DFT results

## OH-terminated amorphous Al2O3 (7.2 OH nm⁻²), butyltrihydroxysilane adsorbed, 10 Pa gas pressure, 1.11 nm² cell
transition-state theory on rev-vdW-DF2//r2SCAN+rVV10 results
remark: not checked against measurements; one patch of a glass that a learned potential made; the slab has a lower form
log10 of the fractional coverage of physisorbed or chemisorbed intact molecules in equilibrium with the gas at 250 °C, not counting reactions: -0.2

## OH-terminated amorphous SiO2 (4.1 OH nm⁻²), tricarbonyl(1,3-cyclohexadiene)ruthenium adsorbed on a full inhibitor layer of bis(dimethylamino)dimethylsilane (bound by SiMe2(NMe2)2 + H* → SiC4H12N* + C2H7N; 2.1 per nm²), 10 Pa gas pressure, 1.45 nm² cell
transition-state theory on r2SCAN+rVV10 results
remark: not checked against measurements; one patch of a glass that a learned potential made; the slab has a lower form; with estimated vibrations
log10 of the fractional coverage of physisorbed or chemisorbed intact molecules in equilibrium with the gas at 250 °C, not counting reactions: -7.9

## OH- and NH-terminated β-Si3N4(0001) (6.0 OH/nm², 6.0 NH/nm²), (1,3-cyclohexadiene)(p-cymene)ruthenium adsorbed, 10 Pa gas pressure, 1.50 nm² cell
transition-state theory on optB88-vdW//r2SCAN+rVV10 results
remark: not checked against measurements; the slab has a lower form
log10 of the fractional coverage of physisorbed or chemisorbed intact molecules in equilibrium with the gas at 250 °C, not counting reactions: -5.7

## pristine W(110), triethylaluminium adsorbed on a full inhibitor layer of aniline (bound by aniline → C6H6N* + ½ H2; 2.0 per nm²), 10 Pa gas pressure, 1.48 nm² cell
transition-state theory on r2SCAN+rVV10 results
remark: not checked against measurements; the inhibitors move aside, over an unknown barrier; with estimated vibrations
log10 of the fractional coverage of physisorbed or chemisorbed intact molecules in equilibrium with the gas at 250 °C, not counting reactions: 0.0

## bare Ru(0001), HfCl4 adsorbed on a full inhibitor layer of benzotriazole (bound by benzotriazole → C6H5N3*; 1.9 per nm²), less one molecule per cell,, 1.57 nm² cell, gas at 10 Pa
transition-state theory on optB88-vdW//r2SCAN+rVV10 results
remark: not checked against measurements; with estimated vibrations
log10 of the fractional coverage of physisorbed or chemisorbed intact molecules in equilibrium with the gas at 250 °C, not counting reactions: 0.0

## bare Cu(111), tetrakis(dimethylamido)hafnium adsorbed on a full inhibitor layer of 1,3-dimethylimidazol-2-ylidene (bound by IMe → C5H7N2* + ½ H2; 3.4 per nm²), 1.48 nm² cell, gas at 10 Pa
transition-state theory on optB88-vdW//r2SCAN+rVV10 results
remark: not checked against measurements; with estimated vibrations
log10 of the fractional coverage of physisorbed or chemisorbed intact molecules in equilibrium with the gas at 250 °C, not counting reactions: -7.1

## bare TiN(100), (2,4-dimethylpentadienyl)(ethylcyclopentadienyl)ruthenium adsorbed on a full inhibitor layer of butanethiol (bound by BuSH → C4H9S* + ½ H2; 5.6 per nm²), 1.78 nm² cell, gas at 10 Pa
transition-state theory on rev-vdW-DF2//r2SCAN+rVV10 results
remark: not checked against measurements; the reference layer relaxed to a lower form; with estimated vibrations
log10 of the fractional coverage of physisorbed or chemisorbed intact molecules in equilibrium with the gas at 250 °C, not counting reactions: -12.0